Computed values

Calculations on the reaction Si-O + HBr → Si-Br + H-O of one molecule with one Si-O bond in MgSiO3 with an amorphous structure (at one 1.66 Å bond picked for a low transition state and for a low product, with the attacked Si bonded to 4 O, and the leaving O to 1 Si and 2 Mg at angles of 93° and 115° to the bond) with PBE0-D3(BJ) on r2SCAN+rVV10 geometries (remark: a learned potential made the glass; the molecule splits at another bond first; the attacked bond doesn't fully break) yield a calculated HOMO–LUMO gap of the product cell at Γ of 6.00 eV.